Calculations on an adsorbed Mo monomer on ML 1T-SnS₂ with r²SCAN+rVV10 yield a vertical adatom height in the most favourable adsorption site, referenced to the clean surface's outermost atom of -0.12 Å and a Hirshfeld spin moment (absolute value) of the adsorbed atom at its global-minimum adsorption site of 0.00 μ_B.